Simulation summary

| compound | system | theory | remark | activation barrier (from the adsorbed state) [eV] | transition-state energy (relative to the separated reactants) [eV] | reverse barrier (from the adsorbed products) [eV] | overall barrier (largest rise from any state to a later one, desorption included) [eV] |
|---|---|---|---|---|---|---|---|
| α-cristobalite SiO2(101) with 4.9 F per nm² | ligand transfer F* + Zn(CH3)2 → CH3* + ZnF(CH3), which hands CH3 to a top Si atom (originally bonded to 3 O and 1 F), 1.63 nm² cell | rev-vdW-DF2//r2SCAN+rVV10 | r2SCAN+rVV10 missed its lab check on barriers | 1.28 | 1.02 | 1.23 | 1.28 |